Computed values

We ran PBE on KVP2S7 (C2) and found that its magnetic moment is 0.00 μB per atom.
We ran r²SCAN+U on Ag2NiFeO4 (C2/m) and found that its formation energy is -0.96 eV per atom.